DFT results

| Crystal | Space group | Theory | Remark | Result |
|---|---|---|---|---|
| Nb5Sn | Cmmm, No. 65 | PBEsol+DMFT | - | largest screened d-shell local moment in the paramagnetic phase 0.165 μ_B; largest instantaneous d-electron local moment 1.749 μ_B; m*/m_band 1.114 |
| Pt10CuNi | Imm2, No. 44 | PBEsol+DMFT | - | largest screened d-shell local moment in the paramagnetic phase 0.478 μ_B; largest instantaneous d-electron local moment 1.062 μ_B; m*/m_band 1.149 |
| La2FeAlO6 | I4/m, No. 87 | PBEsol+DMFT | not the ground state | largest screened d-shell local moment in the paramagnetic phase 4.674 μ_B; largest instantaneous d-electron local moment 4.703 μ_B |
| Ta2MoWN4 | Amm2, No. 38 | PBEsol+DMFT | - | largest screened d-shell local moment in the paramagnetic phase 0.125 μ_B; largest instantaneous d-electron local moment 1.692 μ_B; m*/m_band 1.054 |
| NiAl | P213 | PBEsol+DMFT | - | largest screened d-shell local moment in the paramagnetic phase 0.028 μ_B; largest instantaneous d-electron local moment 0.949 μ_B; m*/m_band 1.158 |
| NaLi2Fe3O6 | C2/m, No. 12 | PBEsol+DMFT | - | largest screened d-shell local moment in the paramagnetic phase 4.720 μ_B; largest instantaneous d-electron local moment 4.745 μ_B |
| Ta2NbN3 | Ima2, No. 46 | PBEsol+DMFT | - | largest screened d-shell local moment in the paramagnetic phase 0.052 μ_B; largest instantaneous d-electron local moment 1.573 μ_B; m*/m_band 1.023 |
| Ta3Ti2CN4 | P-6m2, No. 187 | PBEsol+DMFT | - | largest screened d-shell local moment in the paramagnetic phase 0.189 μ_B; largest instantaneous d-electron local moment 1.468 μ_B; m*/m_band 1.191 |